Computed values

Crystal & Case & Theory & Remark & Result \\
\hline
free-standing (010) slab of nonpolar orthorhombic (Pbcn) HfO2 with 5 cation layers & indexed on a 4.9 × 5.7 × 5.2 Å cell, bare & r2SCAN+rVV10 & not checked against measurements & cation layer 1 effective coordination number (layers numbered from the surface, mean of top and bottom) 4.8; cation layer 2 effective coordination number (layers numbered from the surface, mean of top and bottom) 5.8; cation layer 3 effective coordination number (layers numbered from the surface, mean of top and bottom) 5.9 \\
substrate-free Hf0.5Zr0.5O2 film with a thickness of 6 cation layers, cut parallel to the (100) plane of the polar Pca21 crystal & polar axis c, Hf and Zr in alternate planes, with 2 × (O replaced by 2 F) on each face per 26 Å² cell & r2SCAN+rVV10 & not checked against measurements & effective co-ordination number of cation layer 1, counting inwards from the face with positive bound polarisation charge 6.6; effective co-ordination number of cation layer 2, counting inwards from the face with positive bound polarisation charge 6.8; effective co-ordination number of cation layer 3, counting inwards from the face with positive bound polarisation charge 6.8; effective co-ordination number of cation layer 4, counting inwards from the face with positive bound polarisation charge 6.8; effective co-ordination number of cation layer 5, counting inwards from the face with positive bound polarisation charge 6.8; effective co-ordination number of cation layer 6, counting inwards from the face with positive bound polarisation charge 6.5 \\
a free-standing (001) film of 6 cation layers cut from monoclinic (P21/c) ZrO2 & with 1 × (O added as a peroxide) on each face per 27 Å² cell & r2SCAN+rVV10 & not checked against measurements & cation layer 1 effective coordination number (layers numbered from the surface, mean of top and bottom) 5.9; cation layer 2 effective coordination number (layers numbered from the surface, mean of top and bottom) 6.4; cation layer 3 effective coordination number (layers numbered from the surface, mean of top and bottom) 6.5 \\